{"formula": "sinoite (Si2N2O)", "case": "(Al_Si + N_O) complex, charge 0, spin 1, about C1 symmetry, nucleus: Al with 4 N at 1.78 to 1.88 Å, part of the defect, 1.88 Å from the atom with the most spin", "xc": "HSE", "e²qQ/h of ²⁷Al [MHz]": 11.6, "η_Q": 0.40, "integrated spin magnetization in the atom's Voronoi volume [electrons]": -0.005, "s-orbital spin population in the atom's PAW sphere [electrons]": -0.005, "site-projected net spin of p character (PAW sphere) [electrons]": -0.010, "integrated d spin density inside the atomic PAW sphere [electrons]": 0.003}
{"formula": "theta-Al2O3", "case": "(Hf_Al + v_Al) complex, charge 0, spin 1, on the Al site with 4 O at a mean 1.77 Å and the Al site with 4 O at a mean 1.77 Å, about Cs symmetry, nucleus: Al with 4 O at 1.75 to 1.79 Å, 3.17 Å from the atom with the most spin, mean of 2 alike", "xc": "DD-PBE0 on HSE06 geometries", "remark": "the ground state is unsure", "e²qQ/h of ²⁷Al [MHz]": 4.73, "integrated spin magnetization in the atom's Voronoi volume [electrons]": -0.001}
{"formula": "AlN", "case": "(Be_Al + Sc_Al) complex, charge +1, spin 1, about C1 symmetry, nucleus: Al with 4 N at 1.85 to 1.94 Å, 3.81 Å from the atom with the most spin", "xc": "r²SCAN on HSE06 geometries", "e²qQ/h of ²⁷Al [MHz]": 7.14, "integrated spin magnetization in the atom's Voronoi volume [electrons]": -0.003}
{"formula": "HfO2", "sg": "Pca21", "case": "(Al_Hf + H_i) complex, charge -1, spin 1/2, about C1 symmetry, nucleus: Al with 6 O at 1.87 to 2.04 Å, part of the defect, 3.9 Å from the atom with the most spin", "xc": "HSE", "remark": "this charge is never the stable one; the electron may be partly the host's own", "e²qQ/h of ²⁷Al [MHz]": 3.01, "η_Q": 0.75, "integrated spin magnetization in the atom's Voronoi volume [electrons]": 0.000}
{"formula": "hexagonal La2O3", "sg": "P-3m1", "case": "(Al_La + v_O) complex, charge +1, spin 1/2, on the O site with 6 La at a mean 2.73 Å, about Cs symmetry, nucleus: Al with 4 O at 1.80 to 1.81 Å, part of the defect, 6.01 Å from the atom with the most spin", "xc": "DD-PBE0 on HSE06 geometries", "e²qQ/h of ²⁷Al [MHz]": 8.22, "integrated spin magnetization in the atom's Voronoi volume [electrons]": 0.006}
{"formula": "rutile TiO2", "sg": "P42/mnm", "case": "Al on Ti's site next to F on O's site, charge +1, spin 1/2, about C1 symmetry, nucleus: Al with 5 O at 1.85 to 1.94 Å and 1 F at 1.92 Å, part of the defect, 1.94 Å from the atom with the most spin", "xc": "DD-PBE0 on HSE06 geometries", "remark": "the sign means little, as η is near 1", "e²qQ/h of ²⁷Al [MHz]": 3.68}
{"formula": "h-BN", "sg": "P63/mmc", "case": "Al on B's site next to B on N's site, at the measured lattice, charge -1, spin 1/2, about Cs symmetry, nucleus: Al with 3 N at 1.77 to 2.05 Å and 1 B at 1.91 Å, part of the defect, 1.91 Å from the atom with the most spin", "xc": "PBEsol on HSE06 geometries", "e²qQ/h of ²⁷Al [MHz]": 19.7, "integrated spin magnetization in the atom's Voronoi volume [electrons]": 0.107}
{"formula": "ordered Hf0.5Zr0.5O2", "sg": "Pc", "case": "(Al_Hf + Al_Zr) complex, polar orthorhombic phase, Hf and Zr in alternate (001) planes, charge -1, spin 1/2, about C1 symmetry, nucleus: Al with 6 O at 1.85 to 1.99 Å, part of the defect, 1.99 Å from the atom with the most spin", "xc": "DD-PBE0 on HSE06 geometries", "remark": "this charge is never the stable one", "e²qQ/h of ²⁷Al [MHz]": -5.79, "integrated spin magnetization in the atom's Voronoi volume [electrons]": -0.008}
{"formula": "cubic Y2O3", "sg": "Ia-3", "case": "Al on Y's site next to Si on Y's site, charge 0, spin 1/2, on the Y site with 6 O at a mean 2.28 Å and the Y site with 6 O at a mean 2.28 Å, about C1 symmetry, nucleus: Al with 5 O at 1.84 to 2.08 Å, part of the defect, 5.55 Å from the atom with the most spin", "xc": "DD-PBE0 on HSE06 geometries", "remark": "this charge is never the stable one; the sign means little, as η is near 1", "e²qQ/h of ²⁷Al [MHz]": -8.96}